Simulation summary

Crystal; System; Method; Remark; Ground-state QTAIM charge of C [e]; Q_Bader of C (final state, incl. core-hole charge) [e]; Increase in the adsorbate's Bader electron population with the core hole (an overestimate of the charge transfer); max–min spread in initial-state C 1s chemical shifts among like atoms [eV]
amorphous SiO2 with 4.1 OH per nm²; "C atom (bonded to 2 H, N and C; C-N 1.46 Å, C-C 1.52 Å; one of 3 alike) of intact adsorbed Hf(NEtMe)4, coverage 0.69 per nm²"; r²SCAN on r²SCAN+rVV10 geometries; "one small patch, and a learned potential made the glass; the surface is metastable, as it has a lower form; at best metastable, as a reacted form is lower"; 0.37; -0.72; 0.06; 0.32